Calculated properties

HSE03 predicts that orthorhombic Al2Co2Ni2CuAg (Cmmm) (remark: doubtful) has an energy of mixing from AlCoNiCu and AlCoNiAg in the Pmmm structure of 8.275 meV/atom.